Calculations on a (101̄)-oriented surface of monoclinic SrMo₃O₆(PO₄)₂ (P2₁/m, no. 11) (O-terminated, with MoO₃ beneath) with r2SCAN+U yield an energy of filled surface states above the top of the valence band of 0.74 eV, an E_CBM − E_SS (lowest unoccupied surface state) of 0.21 eV and a mean of the two principal surface stresses (tension positive) of 0.8 N/m.

Calculations on a (001)-oriented surface of monoclinic C₁₆H₆O₈Zn₂ (C2/c, no. 15) (terminated by 2 H, with Zn beneath) with r2SCAN+rVV10 yield an energy of filled surface states above the top of the valence band of 0.27 eV and a mean of the two principal surface stresses (tension positive) of -0.1 N/m.

Calculations on a (110)-oriented surface of orthorhombic NaIO₂F₂ (Cmcm, no. 63) (terminated by half a layer of Na, with F beneath) with r²SCAN yield an energy of filled surface states above the top of the valence band of 0.14 eV and a mean of the two principal surface stresses (tension positive) of -0.5 N/m.

With r²SCAN, we obtain for a (001)-oriented surface of moganite (silicon dioxide) (C2/c, no. 15) (O-terminated, with Si beneath) an energy of filled surface states above the top of the valence band of 2.71 eV, an E_CBM − E_SS (lowest unoccupied surface state) of 1.16 eV and a mean of the two principal surface stresses (tension positive) of 0.7 N/m.